1. Mg3Cd3Zn2S8 (space group P-4, #81), Li substituting for Mg (site 1 of 2), 1 out of 6: r2SCAN meta-GGA ΔE_sub 2.19 eV
2. V5GaGe2 (space group C2/c, #15): HSE06 hybrid DFT electronic density of states near the Fermi level (within about 0.4 eV) 0.549 states/eV per atom
3. InAl3BAs5 (11-20) (space group R3m, #160), thickness t = 7.9 Å: TASK ionization potential 5.27 eV
4. In2GaSb3 (010) (space group Imm2, #44), thickness t = 6.8 Å: DFT (PBEsol) surface energy γ 0.50 J/m^2